Computed values

| Formula | Space group | System | Functional | Remark | Result |
|---|---|---|---|---|---|
| La2Pd2Au3 | C2/m | - | DFT-PBEsol | - | DOS near EF (about ±0.2 eV) 0.442 states/eV per atom |
| Ni3Sb | Pm-3m | - | MS-PBEl | - | DOS near EF (about ±0.2 eV) 0.895 states/eV per atom; Fermi velocity averaged over the Fermi surface 2.710 10⁵ m/s |
| Ti2ZrRuN4 | P-6m2 | same cell size and shape as Ti2MoRuN4 | DFT-r2SCAN | - | DOS near EF (about ±0.2 eV) 0.577 states/eV per atom |
| Ta2Co | I4/mcm | +3% strain along [110], no Poisson relaxation | DFT-r2SCAN | doubtful: the average over energy may be far from the value at the Fermi level itself, and can even change the other way | DOS near EF (about ±0.2 eV) 0.869 states/eV per atom |
| niobium trialuminide (NbAl3) | Pmm2 | - | DFT (LDA) | - | DOS near EF (about ±0.2 eV) 0.371 states/eV per atom; Fermi velocity averaged over the Fermi surface 3.899 10⁵ m/s |
| LaVMnP2 | I-4m2 | same cell size and shape as SrVMnP2 | DFT-HSE06 | doubtful | DOS near EF (about ±0.2 eV) 0.266 states/eV per atom; near-EF spin polarization 11.42 %; maximum atom-resolved spin moment 3.702 μ_B |
| CaPt2Al | P4/mmm | - | MS-PBEl | - | DOS near EF (about ±0.2 eV) 0.393 states/eV per atom |
| ScPt6Ag | P4/mmm | - | DFT (LDA) | - | DOS near EF (about ±0.2 eV) 0.954 states/eV per atom |
| W | Im-3m | -1.5% uniaxial strain along [110], other dimensions held | HSEsol | - | DOS near EF (about ±0.2 eV) 0.292 states/eV per atom; Fermi velocity averaged over the Fermi surface 10.22 10⁵ m/s |
| LiLu2RuO6 | C2/m | same cell size and shape as LiLa2RuO6 | DFT-PBEsol | - | DOS near EF (about ±0.2 eV) 0.152 states/eV per atom; near-EF spin polarization -31.45 %; maximum atom-resolved spin moment 1.892 μ_B |
| CaCoAuSi2 | I-4m2 | - | DFT (LDA) | - | DOS near EF (about ±0.2 eV) 0.713 states/eV per atom; near-EF spin polarization -15.68 %; maximum atom-resolved spin moment 0.629 μ_B |
| NbW2 | Fd-3m | - | DFT-PBEsol | - | DOS near EF (about ±0.2 eV) 1.149 states/eV per atom; arithmetic mean of the Voigt and Reuss shear moduli 78.22 GPa; VRH-averaged elastic modulus E 213.4 GPa; C11 340.9 GPa; C12 222.6 GPa; C44 94.29 GPa |
| LiPtNiGa | F-43m | - | TM | - | DOS near EF (about ±0.2 eV) 0.449 states/eV per atom; Fermi velocity averaged over the Fermi surface 5.201 10⁵ m/s |
| TiPt2Al | P4/mmm | -3% biaxial strain in the (001) plane | DFT-r2SCAN | - | DOS near EF (about ±0.2 eV) 0.480 states/eV per atom; Fermi velocity averaged over the Fermi surface 4.790 10⁵ m/s; ⟨σ∥⟩ (tension positive) -8.007 GPa |
| diyttrium carbide electride | - | ε_biax = -1.5% in the (10-10) plane | DFT-r2SCAN | - | DOS near EF (about ±0.2 eV) 0.753 states/eV per atom; Fermi velocity averaged over the Fermi surface 2.243 10⁵ m/s; strain energy 4.935 meV per atom; ⟨σ∥⟩ (tension positive) -2.274 GPa |
| Ti5In4Al | P4/mmm | - | OFR2 | - | DOS near EF (about ±0.2 eV) 0.820 states/eV per atom |
| SrPd2Pb2 | P4/nmm | on the lattice of SrPd2Sn2 | MS2 | - | DOS near EF (about ±0.2 eV) 0.509 states/eV per atom |
| Rh2Pt3Cu2 | R3m | - | rMS-RPBEl | - | DOS near EF (about ±0.2 eV) 1.226 states/eV per atom |
| TaZnTl2 | P4/mmm | - | DFT-HSE06 | - | DOS near EF (about ±0.2 eV) 0.494 states/eV per atom; Fermi velocity averaged over the Fermi surface 6.270 10⁵ m/s |
| Li2CuIn | F-43m | same cell size and shape as Li2AgIn | DFT (LDA) | - | DOS near EF (about ±0.2 eV) 0.355 states/eV per atom; Fermi velocity averaged over the Fermi surface 9.291 10⁵ m/s |
| δ′-Ti2N | I41/amd | +1.5% biaxial strain in the (110) plane | DFT-PBEsol | - | DOS near EF (about ±0.2 eV) 0.410 states/eV per atom; strain energy 4.908 meV per atom; ⟨σ∥⟩ (tension positive) 4.346 GPa |
| Zr2Ni3Cu3 | R32 | - | TPSS | - | DOS near EF (about ±0.2 eV) 0.434 states/eV per atom |
| TiNb6In | Amm2 | at 1.5 GPa | DFT-r2SCAN | - | DOS near EF (about ±0.2 eV) 0.895 states/eV per atom |
| PdCo2PtSn2 | P3m1 | same cell size and shape as PdCo2PtGe2 | DFT-PBEsol | - | DOS near EF (about ±0.2 eV) 0.639 states/eV per atom; C11 480.2 GPa; C12 310.0 GPa; C13 240.7 GPa; C33 290.8 GPa; C44 66.01 GPa |